orthorhombic Ga₂SrB₂O₇ [Cmcm], neutral gallium vacancy, 48-atom supercell by HSE => computed largest spacing between adjacent energy levels near the Fermi level 2.928 eV, computed HOMO-LUMO energy gap ΔE_HL 1.400 eV, total spin magnetic moment of the cell 3 Bohr magnetons, maximum spin magnetic moment on a single atom 0.823 Bohr magnetons
cubic AlLa₂Mg [Fm3̄m] by GGA-PBEsol => E_f -0.23 eV atom⁻¹
ZrHfSSe₃, neutral selenium vacancy (site 1 of 3) in a sheet, 48-atom supercell by vdW-DF-C09 (remark: doubtful: the moment doesn't fit the electron count, so bands are partly filled on this k-mesh) => total spin magnetic moment of the cell 0.633 Bohr magnetons, maximum spin magnetic moment on a single atom 0.055 Bohr magnetons
Li2CN2 [I4/mmm] by PBE0@PBE => computed E_g 5.60 eV
rhombohedral Sb [R-3m] by r²SCAN => bulk modulus B 32 GPa; vs expt.: bulk modulus = 41.1 GPa (298 K)
orthorhombic strontium tin oxide (110) surface [Cmcm], t_film = 9.2 Å by AM05 (remark: doubtful: it includes the strain energy of another functional's geometry) => specific surface energy 1.12 J/m^2
orthorhombic Al₂Fe₅Si [Fmmm], germanium-on-aluminum substitution, site fraction 1/8 by PET-OMat-S (machine-learned potential) => energy of substitution 0.54 eV
orthorhombic HgAg₂Pd₄ [Immm] by r²SCAN => average volume per atom 16.3 Å³/atom
RhNi4Cu4 [I4/mmm], (100) surface, 7.6 Å film by GGA-PBEsol => magnetization M 0.27 μB/atom
triclinic AuK₂I₂Br₃ [P1] by vdW-DF-cx (remark: doubtful: it includes the strain energy of another functional's geometry) => formation energy referenced to the C2/m phases of K₂AuI₅ and K₂AuBr₅ -5.693 meV/atom
triclinic Y₆GeP₂Se₃ [P1̄], neutral selenium vacancy (site 2 of 2), 36-atom supercell by BEEF-vdW => N(E) within ~0.4 eV of E_F 0.321 states/eV per atom
Al8P7As [Amm2], Pb substituting for Al (site 6 of 6), 1 in 16 by DFT-LDA (remark: doubtful: it includes the strain energy of another functional's geometry) => energy of substitution 2.37 eV